DFT results

MnNiS2 (R-3m) by MACE-MPA-0 (machine-learned potential) → formation energy -0.4 eV per atom